Relaxed structures from a DFT study of MoCl4 adsorbed on Mo(110) precovered with 10.7 NH per nm²

They can include metastable forms and reference structures, such as a clean host or a free molecule. Learned potentials proposed many of the starting structures, and made any amorphous part.

A slab (Cl4H12Mo65N12), relaxed in rev-vdW-DF2 with the first 32 atoms held:
93
Lattice="10.9074 0 0 -3.6358 10.2836 0 0 0 25" pbc="T T F"
Mo 0 0 6
Mo 2.727 0 6
Mo 5.454 0 6
Mo 8.181 0 6
Mo -0.909 2.571 6
Mo 1.818 2.571 6
Mo 4.545 2.571 6
Mo 7.272 2.571 6
Mo -1.818 5.142 6
Mo 0.909 5.142 6
Mo 3.636 5.142 6
Mo 6.363 5.142 6
Mo -2.727 7.713 6
Mo 0 7.713 6
Mo 2.727 7.713 6
Mo 5.454 7.713 6
Mo 0.909 1.285 8.226
Mo 3.636 1.285 8.226
Mo 6.363 1.285 8.226
Mo 9.089 1.285 8.226
Mo 0 3.856 8.226
Mo 2.727 3.856 8.226
Mo 5.454 3.856 8.226
Mo 8.181 3.856 8.226
Mo -0.909 6.427 8.226
Mo 1.818 6.427 8.226
Mo 4.545 6.427 8.226
Mo 7.272 6.427 8.226
Mo -1.818 8.998 8.226
Mo 0.909 8.998 8.226
Mo 3.636 8.998 8.226
Mo 6.363 8.998 8.226
Mo 8.158 0.083 10.431
Mo 1.836 2.523 10.448
Mo 4.509 2.596 10.448
Mo 7.243 2.646 10.436
Mo 5.428 7.789 10.442
Mo 0.008 0.013 10.48
Mo 5.407 0.023 10.468
Mo -0.899 2.584 10.478
Mo 0.923 5.108 10.476
Mo -1.812 5.153 10.46
Mo 3.591 5.168 10.477
Mo 6.345 5.222 10.454
Mo -2.721 7.724 10.482
Mo 0.01 7.665 10.457
Mo 2.685 7.728 10.458
Mo -0.88 10.237 10.46
Mo 3.519 9.408 12.632
Mo 0.897 1.071 12.72
Mo 8.974 1.371 12.749
Mo 6.207 1.72 12.661
Mo 2.786 3.48 12.707
Mo -0.02 3.656 12.691
Mo 8.063 3.938 12.727
Mo 5.308 4.272 12.677
Mo -0.933 6.218 12.736
Mo 4.402 6.831 12.667
Mo 0.941 8.646 12.748
Mo 6.238 9.073 12.749
Mo 3.653 0.903 12.798
Mo 1.851 6.033 12.831
Mo 7.188 6.527 12.757
Mo -1.834 8.799 12.751
N 5.522 0.03 13.675
N 4.525 2.6 13.736
N 3.625 5.145 13.742
N 2.789 7.751 13.703
N -1.325 4.59 13.943
N -0.356 2.074 13.966
N 7.666 2.329 13.989
N 6.759 4.901 13.985
N 5.851 7.464 14.001
N -3.165 9.772 13.955
N 4.935 10.044 13.999
N -2.089 7.239 14.097
H 2.787 7.811 14.737
H 1.872 10.257 14.707
H 4.53 2.591 14.768
H 3.629 5.119 14.774
H -0.428 2.087 14.989
H 7.635 2.35 15.015
H -1.352 4.605 14.969
H 6.736 4.922 15.012
H 8.292 7.142 14.98
H 5.799 7.485 15.027
Mo -0.23 7.929 14.998
H -3.185 9.797 14.983
H 4.888 10.052 15.025
Cl 3.006 0.27 15.144
Cl 0.983 5.825 15.292
Cl 1.562 8.648 16.468
Cl -1.796 8.139 16.861
